DFT results

Task: estimate the DFT-HSE06 result for cubic HfNiGe in No. 216.
Answer: theoretical band gap 0.75 eV

Experiment gives SiO2 (amorphous) an electron mass of 0.5 m_e (film, tunnelling effective mass, thermally grown thin oxide, Fowler-Nordheim tunnelling).
Q: What does DFT-r2SCAN give for orthorhombic SiO2 in No. 74 (+1.6% biaxial strain in the (100) plane, other dimensions held)?
A: The conduction-band effective mass is 0.61 m₀.

Task: estimate the DFT-PBE result for a sheet of Sn4S5Te2Se.
Answer: lattice parameter along the a axis 3.810 Å, b-axis length 13.23 Å, average nearest-neighbor distance ⟨dNN⟩ 2.668 Å, out-of-plane distance between the outermost atoms 3.575 Å, min. S–1NN distance 2.587 Å and maximum first-shell bond length around sulfur 2.649 Å

Task: estimate the GFN1-xTB (tight binding) result for rhombohedral PbSi3CGe3 in No. 160 (on the lattice of SnSi3CGe3).
Answer: electronic density of states near the Fermi level (within about 0.2 eV) 0.214 states/eV per atom